First-principles data

| Crystal | Space group | Case | Method | Remark | Result | expt. |
|---|---|---|---|---|---|---|
| Cd3Se2Te | P3m1 | (11-20) surface, 8.8 Å film | HSEsol | - | CBM depth below vacuum 4.0 eV | - |
| rock salt tin antimonide | Fm-3m, no. 225 | neutral Sn vacancy, in the antimony-rich limit, using a cell of 32 atoms | DFT-LDA | doubtful: it includes the strain energy of another functional's geometry | formation energy 1.5 eV | - |
| AuPt | P4/mmm, no. 123 | (110) surface plane, 8.0-Å-thick slab | GGA-PBE | doubtful: the k-mesh, or the interpolation on it, may be too coarse | mean density of states in a window of roughly ±0.2 eV centred on EF 0.860 states/eV per atom | - |
| B4P3N | Cm, no. 8 | - | GFN1-xTB (tight binding) | - | electron effective mass 0.63 m0 | - |
| CuNiHf2 | Amm2, no. 38 | (010) surface plane, 9.7-Å-thick slab | GGA-PBEsol | - | avg. NN distance rNN 2.562 Å; separation of the film's two opposite outermost atomic planes 8.301 Å; minimum interatomic distance 2.489 Å | - |
| nickel hydride (NiH) | Fm-3m, no. 225 | (001) surface plane, 9.3-Å-thick slab | GGA-PBEsol | - | calculated VBM–CBM gap 0.0 eV | - |
| ZnCdMg2O4 | R3m, no. 160 | (11-20) surface plane, 4.7-Å-thick slab | HSE | - | calculated smallest direct gap 2.443 eV | - |
| SbI3Cl2F6 | P-1, no. 2 | - | SevenNet-0+D3(BJ) (machine-learned potential) | - | bulk modulus 9 GPa | - |
| VWO4 | Cmmm, no. 65 | - | DFT-LDA | - | lattice parameter along the a axis 6.608 Å; cell parameter along the b axis 6.749 Å; lattice constant c 2.718 Å; mass density 8.186 g cm⁻³; avg. NN distance rNN 1.917 Å; minimum interatomic distance 1.904 Å | - |
| Mg2GeSiN4 | Pc, no. 7 | - | optB88-vdW | - | reciprocal of the direction-averaged inverse hole effective mass 1.596 m0 | - |
| RuTeSe | Pmn21, no. 31 | - | PET-MAD-S 1.6 (machine-learned potential) | - | enthalpy of formation -0.4 eV atom⁻¹ | - |
| ilmenite-type MgSnO3 | R-3 | (0001) surface, 14.1 Å film | revPBE+D3(BJ) | - | E_vac − E_VBM 6.3 eV | - |
| lonsdaleite germanium | - | (11-20) surface plane, slab thickness 6.0 Å, H-passivated | HSE | - | E_vac − E_VBM 5.4 eV | - |
| C40 niobium disilicide | P6222, no. 180 | (0001) surface plane, 4.4-Å-thick slab | GGA-PBEsol | - | vacuum work function 4.4 eV | NbSi2 (P6222): work function 4.2 eV |
| monoclinic aluminium niobate | - | As-on-O substitution (site 2 of 4), substituted fraction x = 1/32 | GGA-PBE | - | lattice parameter along the a axis 12.21 Å; cell parameter along the b axis 3.861 Å; lattice constant c 6.565 Å; mean dopant–neighbour distance over the 4 closest atoms 2.515 Å; relative variation of the volume per atom 1.860 % | - |
| Al3BNP3 | Amm2, no. 38 | - | MACE-MPA-0 (machine-learned potential) | - | Voigt–Reuss–Hill shear modulus 48.19 GPa; E_Hill 124.7 GPa; ω_max(Γ) of the simulation cell 527.0 1/cm; Poisson's ratio (Hill) 0.293; empirically estimated Vickers hardness 7.277 GPa; polycrystalline longitudinal sound velocity 7.860 km/s | - |
| CsLuS2 | P63/mmc | (11-20) surface, 3.9 Å film | PBEsol+D3 | doubtful: it includes the strain energy of another functional's geometry | E_surf 0.6 J m-2 | - |
| As2SeS2 | - | nanosheet | r²SCAN | doubtful: it includes the strain energy of another functional's geometry | enthalpy of formation -0.1 eV atom⁻¹ | - |
| HfZr4C2N3 | C2/m | neutral Hf interstitial, 30-atom cell, from the pure elements | GGA-PBE | - | formation energy 8.8 eV | - |
| ZnMgO2 | - | (010)-cut slab, ~11 Å thick ({10-10} of the parent hexagonal lattice) | HSE06@PBE | - | calculated smallest direct gap 3.494 eV | - |
| Ti5NiBPbSi | Pm, no. 6 | - | MACE-MPA-0 (machine-learned potential) | - | vt (polycrystal) 3.218 km/s; ΘD (elastic) 430.9 K | - |
| W2S3Te | P3m1, no. 156 | neutral interstitial Te, 24-atom cell, μi = μi(pure element) | PBE+D3(BJ) | - | formation energy 4.9 eV | - |
| bismuth oxyselenide (Bi2O2Se) | I4/mmm, no. 139 | neutral O vacancy, 25-atom cell, μi = μi(pure element) | GGA-PBEsol | - | formation energy 3.3 eV | - |
| Pt5Y | P6/mmm, no. 191 | - | DFT-LDA | - | mean density of states in a window of roughly ±0.4 eV centred on EF 0.664 states/eV per atom | - |